Simulation summary

monoclinic HfO2 (#14), Al_Hf–W_Hf complex, charge -1, spin 1, about C1 symmetry, nucleus: Hf with 7 O at 2.04 to 2.25 Å, 3.45 Å from the atom with the most spin by DD-PBE0 on HSE06 geometries (remark: hardly checked against measurements for such a metal; the isotropic part lacks core polarization) -> isotropic hyperfine coupling constant of ¹⁷⁷Hf 7.69 MHz, axial part (A∥ − A_iso)/2 of the ¹⁷⁷Hf hyperfine tensor 0.26 MHz